{"formula": "tetragonal K2TeI2Br2", "sg": "P4_2/mnm", "xc": "HSE06 hybrid DFT", "ΔE relative to the Fmmm configuration [meV per atom]": 8.380}